Task: estimate the DFT (PBEsol) result for MgHg3RhNi (space group C2/m, #12).
Answer: electronic density of states near the Fermi level (within about 0.2 eV) 0.435 states/eV per atom